1. the reaction CNH* → CN* + H* on Ru(0001): harmonic transition-state theory on rev-vdW-DF2 (remark: this method missed its lab check on barriers) base-10 logarithm of the forward reaction rate constant in s⁻¹ at 200 °C 5.8, base-10 logarithm of the forward reaction rate constant in s⁻¹ at 300 °C 7.2, base-10 logarithm of the forward reaction rate constant in s⁻¹ at 400 °C 8.2, log10 of the reverse rate coefficient in s⁻¹ per surface site at 300 °C, for unit coverages of the reacting species 4.2
2. dissociation of adsorbed C$_2$H$_4$ into 2 adsorbed CH$_2$ on Mo(110): harmonic transition-state theory on optB88-vdW//rev-vdW-DF2 (remark: the same calculation in rev-vdW-DF2 missed its lab check on barriers) base-10 logarithm of the forward reaction rate constant in s⁻¹ at 200 °C 4.5, base-10 logarithm of the forward reaction rate constant in s⁻¹ at 300 °C 6.0, base-10 logarithm of the forward reaction rate constant in s⁻¹ at 400 °C 7.1, log10 of the reverse rate coefficient in s⁻¹ per surface site at 300 °C, for unit coverages of the reacting species 2.5, log10 of the reactive sticking probability at 300 °C 0.0